Computed values

## CuInSeS in Cc, temperature: 300 K
r2SCAN meta-GGA results
phonon frequency at which cumulative κ_lat reaches 50% of the total: 28 cm^-1
phonon frequency at which cumulative κ_lat reaches 90% of the total: 53 cm^-1

## Ba3LaYS6 in R-3c, temperature: 600 K
r²SCAN+rVV10 results
phonon frequency at which cumulative κ_lat reaches 50% of the total: 37 cm^-1
phonon frequency at which cumulative κ_lat reaches 90% of the total: 135 cm^-1

## TbCrTeO6 in P-31c, temperature: 300 K
r²SCAN+U results
phonon frequency at which cumulative κ_lat reaches 50% of the total: 71 cm^-1
phonon frequency at which cumulative κ_lat reaches 90% of the total: 243 cm^-1

## zinc tin diphosphide (ZnSnP2) in P-4m2, temperature: 300 K
r2SCAN meta-GGA results
phonon frequency at which cumulative κ_lat reaches 50% of the total: 55 cm^-1
phonon frequency at which cumulative κ_lat reaches 90% of the total: 102 cm^-1

## In2Ga4O9 in P-3c1, temperature: 300 K
r2SCAN meta-GGA results
phonon frequency at which cumulative κ_lat reaches 50% of the total: 71 cm^-1
phonon frequency at which cumulative κ_lat reaches 90% of the total: 164 cm^-1

## alpha-magnesium dihydride in P42/mnm, temperature: 600 K
r2SCAN meta-GGA results
phonon frequency at which cumulative κ_lat reaches 50% of the total: 150 cm^-1
phonon frequency at which cumulative κ_lat reaches 90% of the total: 492 cm^-1

## yttrium sulfofluoride (YSF) in R-3m, temperature: 600 K
r2SCAN meta-GGA results
phonon frequency at which cumulative κ_lat reaches 50% of the total: 65 cm^-1
phonon frequency at which cumulative κ_lat reaches 90% of the total: 174 cm^-1

## MgIn2GeN4 in I-42m, temperature: 300 K
r2SCAN meta-GGA results
phonon frequency at which cumulative κ_lat reaches 50% of the total: 80 cm^-1
phonon frequency at which cumulative κ_lat reaches 90% of the total: 139 cm^-1

## pyrochlore neodymium zirconium oxide, temperature: 300 K
r2SCAN meta-GGA results
phonon frequency at which cumulative κ_lat reaches 50% of the total: 52 cm^-1
phonon frequency at which cumulative κ_lat reaches 90% of the total: 258 cm^-1

## Mg4B6O12S in I-43m, at 300 K
r2SCAN meta-GGA results
phonon frequency at which cumulative κ_lat reaches 50% of the total: 85 cm^-1
phonon frequency at which cumulative κ_lat reaches 90% of the total: 268 cm^-1

## InCrSe3 in Pnma, at 300 K
r²SCAN+rVV10 results
phonon frequency at which cumulative κ_lat reaches 50% of the total: 32 cm^-1
phonon frequency at which cumulative κ_lat reaches 90% of the total: 80 cm^-1

## lithium zinc nitride (LiZnN) in F-43m, temperature: 600 K
r2SCAN meta-GGA results
phonon frequency at which cumulative κ_lat reaches 50% of the total: 127 cm^-1
phonon frequency at which cumulative κ_lat reaches 90% of the total: 380 cm^-1

## Ba2Ca(BO3)2 in R-3m, temperature: 300 K
r2SCAN meta-GGA results
phonon frequency at which cumulative κ_lat reaches 50% of the total: 104 cm^-1
phonon frequency at which cumulative κ_lat reaches 90% of the total: 279 cm^-1

## LaSb3O9 in Cmcm, temperature: 300 K
r2SCAN meta-GGA results
phonon frequency at which cumulative κ_lat reaches 50% of the total: 67 cm^-1
phonon frequency at which cumulative κ_lat reaches 90% of the total: 194 cm^-1

## NbV2Al in Fm-3m, at 300 K
r2SCAN meta-GGA results
phonon frequency at which cumulative κ_lat reaches 50% of the total: 143 cm^-1
phonon frequency at which cumulative κ_lat reaches 90% of the total: 239 cm^-1

## Nd3NbO7 in Pnma, temperature: 600 K
r2SCAN meta-GGA results
phonon frequency at which cumulative κ_lat reaches 50% of the total: 57 cm^-1
phonon frequency at which cumulative κ_lat reaches 90% of the total: 316 cm^-1

## SrGeO3 in C2/c, at 300 K
r2SCAN meta-GGA results
phonon frequency at which cumulative κ_lat reaches 50% of the total: 58 cm^-1
phonon frequency at which cumulative κ_lat reaches 90% of the total: 345 cm^-1

## zinc(II) carbonate (ZnCO3) in Pnma, temperature: 600 K
r2SCAN meta-GGA results
phonon frequency at which cumulative κ_lat reaches 50% of the total: 76 cm^-1
phonon frequency at which cumulative κ_lat reaches 90% of the total: 283 cm^-1

## Ce3CuGeS7 in P63, temperature: 600 K
r2SCAN meta-GGA results
phonon frequency at which cumulative κ_lat reaches 50% of the total: 36 cm^-1
phonon frequency at which cumulative κ_lat reaches 90% of the total: 73 cm^-1

## V4S9Br4 in P4/nmm, temperature: 300 K
r²SCAN+rVV10 results
phonon frequency at which cumulative κ_lat reaches 50% of the total: 32 cm^-1
phonon frequency at which cumulative κ_lat reaches 90% of the total: 97 cm^-1

## BaMgB2O5 in P21/c, temperature: 300 K
r2SCAN meta-GGA results
phonon frequency at which cumulative κ_lat reaches 50% of the total: 45 cm^-1
phonon frequency at which cumulative κ_lat reaches 90% of the total: 214 cm^-1

## Ca3Al2As4 in Pnnm, at 300 K
r2SCAN meta-GGA results
phonon frequency at which cumulative κ_lat reaches 50% of the total: 61 cm^-1
phonon frequency at which cumulative κ_lat reaches 90% of the total: 152 cm^-1

## Sr2YGaS5 in Cmc21, at 300 K
r2SCAN meta-GGA results
phonon frequency at which cumulative κ_lat reaches 50% of the total: 48 cm^-1
phonon frequency at which cumulative κ_lat reaches 90% of the total: 131 cm^-1

## Ga2CrS4 in P-1, at 600 K
r²SCAN+rVV10 results
phonon frequency at which cumulative κ_lat reaches 50% of the total: 66 cm^-1
phonon frequency at which cumulative κ_lat reaches 90% of the total: 123 cm^-1